DFT-PBEsol gives diffusion of the Al vacancy along the Σ5 (210)[001] symmetric tilt grain boundary in L12 Al3Sc (remark: not checked against measurements) a defect segregation energy with respect to bulk Al3Sc (negative = bound) of -0.89 eV.
DFT-r2SCAN gives diffusion of the Al self-interstitial along the coincidence interface of Al3Sc(111) with Ta-terminated WC-type TaN(0001) (matched at 1:4 surface cells, rotated by 0°, TaN strained by -1.6% and -1.6%) (remark: this method missed its lab check; an idealized interface) a defect segregation energy with respect to bulk Al3Sc (negative = bound) of -1.05 eV.
DFT-PBEsol gives diffusion of the Sc self-interstitial along the coincidence interface of Al3Sc(111) with O-terminated α-quartz SiO2(0001) (matched at 3:4 surface cells, rotated by 30°, SiO2 strained by 1.7% and 1.7%) (remark: the same calculation in r2SCAN missed its lab check; an idealized interface; metastable, as the host can rebuild around the defect; the defect's lowest form includes an antisite, and might come apart; a lower structure may exist) a defect segregation energy with respect to bulk Al3Sc (negative = bound) of -4.58 eV.
RPBE gives diffusion of the Sc vacancy along the coincidence interface of Al3Sc(111) with Ti(0001) (matched at 1:4 surface cells, rotated by 0°, Ti strained by -1.6% and -1.6%) (remark: the same calculation in r2SCAN missed its lab check; an idealized interface) a defect segregation energy with respect to bulk Al3Sc (negative = bound) of 0.02 eV.
RPBE predicts that diffusion of the interstitial O along the coincidence interface of Al3Sc(111) with Ti-terminated TiN(111) (matched at 1:4 surface cells, rotated by 0°, TiN strained by -3.4% and -3.4%) (remark: the same calculation in r2SCAN missed its lab check; an idealized interface) has a defect segregation energy with respect to bulk Al3Sc (negative = bound) of -0.38 eV.